Calculated properties

Co6PdPt (Fm-3m) by r2SCAN -> modulus of rigidity 79 GPa, Young modulus 209 GPa
CaCoN(101) (P4_2/mmc) by PBEsol -> surface formation energy 1.43 J m-2